Calculated properties

r2SCAN+U run on monoclinic Cu5VO10As (P2_1/c, no. 14) (remark: the magnetic order is undecided) finished: magnetic moment per atom = 0.06 μB/atom
r2SCAN meta-GGA run on cubic ZnTi3O (Pm-3m, no. 221) finished: magnetic moment per atom = 0.00 μB/atom